Computed values

1. gadolinium platinum selenide (Gd3Pt5Se) [No. 139]: r2SCAN magnetization M 2.4 Bohr magnetons per atom
2. CO2 phase I: r2SCAN+D4 magnetization M 0.0 Bohr magnetons per atom
3. CoCu2YBa2O7 [No. 47]: r2SCAN magnetization M 0.0 Bohr magnetons per atom
4. ZnGeF6 [Pnn2]: HSE06 magnetization M 0.0 Bohr magnetons per atom
5. intermetallic SrNiPt [No. 74]: r2SCAN magnetization M 0.1 Bohr magnetons per atom
6. strontium iron ruthenium oxide (Sr2FeRuO6) [No. 127]: r2SCAN+U magnetization M 0.0 Bohr magnetons per atom
7. intermetallic Ac2AgHg [No. 225]: r2SCAN magnetization M 0.0 Bohr magnetons per atom
8. Y2GeI2 [No. 164]: r2SCAN+D4 magnetization M 0.0 Bohr magnetons per atom
9. intermetallic Pd2In [No. 62]: PBE magnetization M 0.0 Bohr magnetons per atom
10. Ni3Ta2S8 [C2/m]: PBE magnetization M 0.0 Bohr magnetons per atom
11. intermetallic LaYOsIr3 [No. 166]: r2SCAN magnetization M 0.0 Bohr magnetons per atom
12. cesium nickel rhodium oxide (Cs4Ni3RhO8) [No. 38]: r2SCAN (remark: the magnetic order is undecided) magnetization M 0.0 Bohr magnetons per atom
13. Pd3Gd3Sb2As [No. 156]: r2SCAN magnetization M 0.0 Bohr magnetons per atom
14. BiWSe3 [P21]: PBE magnetization M 0.0 Bohr magnetons per atom
15. V4KO2F5 [No. 25]: r2SCAN+U magnetization M 0.0 Bohr magnetons per atom
16. potassium sodium scandium chloride (K2NaScCl6) [No. 225]: r2SCAN+rVV10 magnetization M 0.0 Bohr magnetons per atom
17. NaCo2Se2O10H2 [No. 2]: r2SCAN+U magnetization M 0.0 Bohr magnetons per atom
18. lanthanum iridium germanide (LaIrGe) [No. 194]: PBE magnetization M 0.0 Bohr magnetons per atom
19. lithium titanium telluride (LiTiTe2) [No. 164]: r2SCAN+D4 magnetization M 0.2 Bohr magnetons per atom
20. Li14Si5 [R-3m]: PBE magnetization M 0.0 Bohr magnetons per atom
21. Tm2O3 [C2/m]: HSE06 (remark: 4f moments left out) magnetization M 0.0 Bohr magnetons per atom
22. ScLaOSe2 [No. 11]: r2SCAN+rVV10 magnetization M 0.0 Bohr magnetons per atom
23. scandium zirconium oxide (Sc2Zr2O7) [No. 35]: r2SCAN magnetization M 0.0 Bohr magnetons per atom
24. intermetallic CsAg [No. 134]: PBE magnetization M 0.0 Bohr magnetons per atom
25. Sr3Fe2O5(OH)2·2H2O [No. 5]: r2SCAN+rVV10 magnetization M 0.0 Bohr magnetons per atom
26. zirconium indium germanide (Zr4InGe7) [No. 119]: r2SCAN magnetization M 0.0 Bohr magnetons per atom
27. mercury chloride (HgCl2) [No. 62]: rev-vdW-DF2 magnetization M 0.0 Bohr magnetons per atom
28. Lu3O6B [No. 36]: PBE magnetization M 0.0 Bohr magnetons per atom
29. MnMg2PBr3 [No. 156]: r2SCAN+rVV10 magnetization M 0.0 Bohr magnetons per atom
30. sodium protactinium fluoride (Na2PaF7) [No. 15]: r2SCAN+rVV10 magnetization M 0.0 Bohr magnetons per atom
31. cesium lanthanum cobalt oxide (CsLaCo2O6) [No. 225]: r2SCAN magnetization M 0.6 Bohr magnetons per atom
32. niobium rhodium boride (Nb2Rh6B) [No. 225]: r2SCAN magnetization M 0.0 Bohr magnetons per atom